{"compound": "monoclinic Mg1 O6 Se1 Zn2", "space_group": "C2/c", "method": "DFT (r2SCAN)", "mean Bader basin volume V_Bader of Mg [Å^3]": 4.6, "mean Bader basin volume V_Bader of Zn [Å^3]": 10.2, "mean Bader basin volume V_Bader of Se [Å^3]": 6.3, "mean Bader basin volume V_Bader of O [Å^3]": 12.4}
{"compound": "monoclinic Cl8 Mn1 Pu1 Tl2", "space_group": "P2/m", "method": "r²SCAN+U+rVV10", "E above hull [meV/atom]": 80, "density [g/cm³]": 4.62, "formation energy with SOC [eV/atom]": -1.580}